TASK run on Ga_Si near the SiO2/GaN polar-face interfaces, 3.8 Å into the amorphous SiO2 from interface 2, the N face, (000-1), of GaN against SiO2, at a site bonded to 4 O (remark: one site in one model; shallow levels aren't counted) finished: thermodynamically stable charge state for all Fermi levels in the GaN gap = -1 e